HSE06 run on WMo3Cu2Al10 in Cmmm, Ta substituting for Mo (next to 12 Al), 1 in 6 finished: DOS within ~0.4 eV of E_F = 0.111 states/eV per atom
CAM-B3LYP+SOC run on GaIn₂AsSb₂ in P4̄m2, tetragonal, neutral Ga-on-In antisite defect (site 1 of 2), simulation box of 24 atoms finished: computed width of the largest electronic gap close to E_F = 1.787 eV, computed occupied-unoccupied gap = 1.787 eV
r2SCAN run on FeSi-type ruthenium monosilicide, Tc replacing Ru, 1 of 16 replaced finished: lattice parameter a = 4.708 angstrom, average bond length at the dopant site (13 nearest neighbors) = 2.695 angstrom, relative change in mean atomic volume = 0.175 %
r2SCAN run on Hf2TiNi4Si4 in Immm finished: lattice parameter a = 3.817 angstrom, cell length b = 6.267 angstrom, c-axis lattice parameter = 12.47 angstrom
PBEsol run on In₄IrSr in Pmma, orthorhombic, Zn replacing In (next to 2 Ir), 1 of 16 replaced finished: DOS within ~0.4 eV of E_F = 0.357 states/eV per atom
PBEsol run on GaZn₃Au₄Ba₂ in P4̄m2, tetragonal, neutral Au monovacancy (site 1 of 3), simulation box of 30 atoms finished: DOS within ~0.4 eV of E_F = 0.501 states/eV per atom
r2SCAN run on NbIr in P4/mmm, Al substituting for Nb, 6.25% Al finished: lattice parameter a = 2.868 angstrom, c-axis lattice parameter = 3.830 angstrom, average bond length at the dopant site (12 nearest neighbors) = 2.793 angstrom, relative change in mean atomic volume = -0.606 %
vdW-DF-C09 run on Ca2NiC2 in P-3m1, (010) surface, 6.6 Å film finished: E_vac − E_F = 2.20 eV
LDA+U run on silicon dioxide in P1, triclinic, Nb replacing Si (site 2 of 4), 1 of 16 replaced finished: total magnetization of the cell = 1 μ_B, maximum local spin moment = 0.726 μ_B
PBEsol run on TlZnCl3 in C2/m, neutral Tl vacancy, 30-atom cell finished: computed width of the largest electronic gap close to E_F = 3.573 eV, computed occupied-unoccupied gap = 0.093 eV
r2SCAN run on In₂AsSb in P1, triclinic, Se replacing Sb (site 1 of 2), 1 of 8 replaced finished: lattice parameter a = 4.487 angstrom, cell length b = 7.726 angstrom, c-axis lattice parameter = 7.756 angstrom, average bond length at the dopant site (4 nearest neighbors) = 2.790 angstrom, relative change in mean atomic volume = -0.211 %
r2SCAN run on Sn₃Ge₃Se₄Te₂ in Cm, monoclinic finished: computed width of the largest electronic gap close to E_F = 0.370 eV, computed occupied-unoccupied gap = 0.370 eV
r2SCAN run on (100) gallium(II) iodide surface in C2, monoclinic, film thickness 12.4 Å finished: computed bandgap = 2.79 eV
PBEsol run on MgZr12Al3 in P4/mmm, Pb substituting for Al (site 2 of 2), 1 in 6 finished: ΔE_sub = 0.42 eV
HSE06+D3(BJ) run on UB2O6 in C2, sheet, 1 layer finished: computed bandgap = 4.96 eV
LDA run on SiP, sheet finished: conduction band minimum below the vacuum level = 4.49 eV